Calculated properties

## CdHg2S2Se (Cmc21), at 4.5 GPa
PET-MAD-S 1.6 (machine-learned potential) results
V/N: 25.1 Å3/atom

## Al2Ga3N3As2 (C2)
SevenNet-0 (machine-learned potential) results
V/N: 15.5 Å3/atom